crystal & space group & method & compression modulus [GPa] \\
\hline
AuCo2V2 & P4/mbm, no. 127 & DFT-PBEsol & 231 \\